* gold dioxide (space group P42/mnm, #136): r²SCAN+rVV10 (remark: with most of the surface rearranged) mean surface energy of the equilibrium shape 1.08 J/m², share of the equilibrium shape on its main form of face 63 %, flatness of the equilibrium shape 1, elongation of the equilibrium shape 1.27, sphericity of the equilibrium shape 0.93, formation energy of a 5 nm particle 0.160 eV per atom
* Hf5Ti2Sn2N6 (space group P-6m2, #187): r2SCAN mean surface energy of the equilibrium shape 0.76 J/m², share of the equilibrium shape on its main form of face 68 %, flatness of the equilibrium shape 3.96, elongation of the equilibrium shape 1, sphericity of the equilibrium shape 0.65, formation energy of a 5 nm particle -1.422 eV per atom
* antimony phosphide (space group P2/m, #10): r²SCAN+rVV10 mean surface energy of the equilibrium shape 0.41 J/m², share of the equilibrium shape on its main form of face 41 %, flatness of the equilibrium shape 1.57, elongation of the equilibrium shape 1.57, formation energy of a 5 nm particle 0.160 eV per atom
* NaZr7Si7Te7 (space group Fmmm, #69): r2SCAN mean surface energy of the equilibrium shape 0.27 J/m², share of the equilibrium shape on its main form of face 81 %, flatness of the equilibrium shape 8.3, elongation of the equilibrium shape 1.05, sphericity of the equilibrium shape 0.49
* TiTaW3Hg (space group P4/nmm, #129): r2SCAN mean surface energy of the equilibrium shape 1.30 J/m², share of the equilibrium shape on its main form of face 66 %, flatness of the equilibrium shape 3.85, elongation of the equilibrium shape 1, sphericity of the equilibrium shape 0.68, formation energy of a 5 nm particle 0.179 eV per atom
* LaZr2N3 (space group P-3m1, #164): r2SCAN mean surface energy of the equilibrium shape 1.33 J/m², share of the equilibrium shape on its main form of face 84 %, flatness of the equilibrium shape 1.02, elongation of the equilibrium shape 1, sphericity of the equilibrium shape 0.84, formation energy of a 5 nm particle -1.666 eV per atom
* Hf4C3O (space group Pm-3m, #221), face: (5 1 1): r2SCAN mean surface energy of the equilibrium shape 1.70 J/m², share of the equilibrium shape on its main form of face 100 %, flatness of the equilibrium shape 1, elongation of the equilibrium shape 1, sphericity of the equilibrium shape 0.81, formation energy of a 5 nm particle -1.308 eV per atom
* W2O3(PO4)2 (space group P42/m): r²SCAN+rVV10 mean surface energy of the equilibrium shape 0.63 J/m², share of the equilibrium shape on its main form of face 69 %, flatness of the equilibrium shape 1, elongation of the equilibrium shape 1.84, sphericity of the equilibrium shape 0.80, formation energy of a 5 nm particle -2.230 eV per atom
* Bi3Sb (space group R-3m, #166): r²SCAN+D4 mean surface energy of the equilibrium shape 0.34 J/m², share of the equilibrium shape on its main form of face 58 %, flatness of the equilibrium shape 1.47, elongation of the equilibrium shape 1, sphericity of the equilibrium shape 0.86, formation energy of a 5 nm particle 0.104 eV per atom
* NaNdCoSi (space group P4/nmm): r²SCAN+rVV10 mean surface energy of the equilibrium shape 0.58 J/m², share of the equilibrium shape on its main form of face 64 %, flatness of the equilibrium shape 3.76, elongation of the equilibrium shape 1, sphericity of the equilibrium shape 0.70, formation energy of a 5 nm particle -0.311 eV per atom
* LiAl4Sb4Br (space group Pmn21, #31): r²SCAN+rVV10 mean surface energy of the equilibrium shape 0.42 J/m², share of the equilibrium shape on its main form of face 57 %, flatness of the equilibrium shape 2.99
* TiMo6S14Br12 (space group R-3m, #166): r²SCAN+D4 mean surface energy of the equilibrium shape 0.19 J/m², share of the equilibrium shape on its main form of face 46 %, flatness of the equilibrium shape 1.83, elongation of the equilibrium shape 1, formation energy of a 5 nm particle -0.748 eV per atom